Simulation summary

Within r2SCAN meta-GGA, polar orthorhombic (Pca21) Hf0.5Zr0.5O2 ((001) film with εxx = εyy = +3% in the film plane, one Hf16Zr16O64 SQS supercell, homogeneous reversal via space group Pbcm, O atoms traversing the cation planes) (remark: the same calculation in r2SCAN+rVV10 missed its lab check; real films switch at far lower fields) is found to have a theoretical intrinsic coercivity from the steepest slope of the polarization-reversal path, forward of 16.1 MV/cm and an intrinsic switching field from the maximum slope of the energy path, backward of 16.2 MV/cm.
Within ωB97M-V//r2SCAN+rVV10, H2O on fluorinated anatase-phase TiO2(101) with terminal and bridging F densities of 5.2 and 5.2 nm⁻² (associative (non-dissociative) adsorption at 0.86 nm⁻²) (remark: not checked against measurements) is found to have a ΔE_ads (negative means binding) of -0.31 eV.
RuCp adsorbed on Ru(0001) precovered with 3.9 O per nm² (A = 1.02 nm²) was studied in rev-vdW-DF2 (remark: this method missed its lab check on clean surfaces), where its formation energy referenced to solid Ru and gas-phase CH4 and H2 equals 5.48 eV and its adsorption energy penalty vs. the clean surface (positive = weaker binding) equals 0.53 eV.
the reaction AlH3(N(CH3)3)* → AlH3* + N(CH3)3* on Al/Ni-terminated NiAl(110) precovered with 1.8 (Cp) per nm² (A = 1.64 nm²) was studied in RPBE//rev-vdW-DF2 (remark: only an estimate, as no saddle converged), where its activation energy from the adsorbed reactant equals 0.36 eV and its transition-state energy relative to the gas-phase reactant equals -0.43 eV.